DFT results

When the reaction OH* + tBuCOOH → O2CtBu* + H2O (tBuCOOH = pivalic acid) on a-SiO2 with an OH site density of 4.1 sites/nm² (1.45 nm² cell) is calculated with HSE06-D3(BJ)//r²SCAN+rVV10 (remark: r2SCAN+rVV10 missed its lab check on barriers; one patch of a glass that a learned potential made; the saddle covers only part of the step; the slab has a lower form), the transition-state energy relative to the adsorbed state is 1.27 eV and the ΔE‡ relative to the separated reactants is -0.10 eV. We ran RPBE//r²SCAN+rVV10 on the etch step F2(g) → 2 F (together on a further Si), with the surface's Si-Si and Si-H parted (the first reaction of F2 near the Si-Si dimer bond of (*Si)2(*SiH)SiF) on Si(100)-(2×1), with one H on each dimer atom (1.18 nm² cell) (remark: r2SCAN+rVV10 missed its lab check on barriers; another bond may react more easily; the saddle may be that of another motion) and found that its intrinsic barrier from the adsorbed state is 0.04 eV, its saddle-point energy relative to the separated reactants is 0.10 eV and its effective barrier, defined as the largest rise from any state to a later state is 0.10 eV. We ran ωB97M-V//r²SCAN+rVV10 on the reaction SiMe2(nBu)(NMe2) → SiMe2(nBu)* + NMe2* (SiMe2(nBu)(NMe2) = butyl(dimethylamino)dimethylsilane) on a-Al2O3 with an OH site density of 7.2 sites/nm² (2.22 nm² cell) (remark: r2SCAN+rVV10 missed its lab check on barriers; one patch of a glass that a learned potential made; the slab has a lower form) and found that its transition-state energy relative to the adsorbed state is 1.60 eV and its ΔE‡ relative to the separated reactants is 0.03 eV. We ran HSE06-D3(BJ)//r²SCAN+rVV10 on the reaction SiH3CH3(g) → SiH2CH3* + H* (dissociative adsorption) at the two atoms of one dimer (bare Ge and bare Ge) on clean Si(001)-2×1 (2.36 nm² cell) (remark: r2SCAN+rVV10 missed its lab check on barriers) and found that its forward reaction barrier from the adsorbed state is 0.62 eV, its ΔE_TS with reactants at infinite separation as reference is 0.00 eV and its barrier for the reverse reaction is 1.82 eV. When the reaction C3H7Cl2Si* + H2O → C3H8Cl2OSi + H* at a full inhibitor layer of trichloro(propyl)silane (bound by Si(nPr)Cl3 + H* → SiC3H7Cl2* + HCl; 2.6 per nm²) on amorphous Si3N4 with 4.3×10¹⁴ cm⁻² NH2 and 4.3×10¹⁴ cm⁻² NH (1.16 nm² cell) is calculated with optB88-vdW//r²SCAN+rVV10 (remark: r2SCAN+rVV10 missed its lab check on layers' densities and losses; a higher saddle may lie on the way; its edge-sharing tetrahedra may be unusually reactive; one patch of a glass that a learned potential made; the slab has a lower form), the transition-state energy relative to the adsorbed state is 1.18 eV and the ΔE‡ relative to the separated reactants is 0.82 eV. We ran rev-vdW-DF2//r²SCAN+rVV10 on the reaction F* + H2 → H* + HF on TiN(111) capped with a complete F layer in place of the next N layer (0.93 nm² cell) (remark: r2SCAN+rVV10 missed its lab check on barriers) and found that its transition-state energy relative to the adsorbed state is 1.88 eV and its ΔE‡ relative to the separated reactants is 1.83 eV. We ran ωB97M-V//r²SCAN+rVV10 on the reaction MoO2Cl* + H2 → MoHOCl(OH)* on amorphous HfO2 with 6.7 OH per nm², carrying the product of O-H* + MoO2Cl2 → O-MoO2Cl* + HCl (1.19 nm² cell) (remark: not checked against measurements; a lower path may exist; one patch of a glass that a learned potential made) and found that its transition-state energy relative to the adsorbed state is 1.54 eV and its ΔE‡ relative to the separated reactants is 1.42 eV. When the reaction C6H6N* + H2O → aniline + OH* at a full inhibitor layer of aniline (bound by aniline → C6H6N* + ½ H2; 2.0 per nm²) on pristine W(110) (1.48 nm² cell) is calculated with RPBE//r²SCAN+rVV10 (remark: r2SCAN+rVV10 missed its lab check on layers' densities and losses; a higher saddle may lie on the way; includes a rearrangement of the surface; the saddle covers only part of the step; the top comes before the co-reactant splits), the transition-state energy relative to the adsorbed state is 0.38 eV.